DFT results

Compound; Space group; System; Theory; Calculated energy band gap [eV]; experiment
Ti6CoCu; I4/mmm, tetragonal; (100) surface, 6.3 Å film; DFT-HSE06; 0.0; -
InGaSb2; I-42d; (110) surface, 8.9 Å film; DFT-PBEsol; 0.6; bulk Ga0.5In0.5Sb (alloy, F-43m): band gap = 0.34 eV
CrGe2; Pnma, orthorhombic; (001) surface, 4.1 Å film; DFT-HSE06; 0.0; -
ordered Hf0.5Ti0.5S2; P21, monoclinic; (100) surface, 17.4 Å film; SCAN+rVV10; 0.7; -
Zn4HgSeTe4; Cm; -; r2SCAN0; 1.7; -
InGaSbAlAs4; I-4, tetragonal; -; TM; 0.0; -
NiCu3; I4/mmm, tetragonal; (100) surface, 5.3 Å film; HISS; 0.0; bulk Cu0.75Ni0.25 (alloy, Fm-3m): band gap = 0 eV (metallic, no gap)
TaMo6; R-3, rhombohedral; -; DFT-HSE06; 0.0; -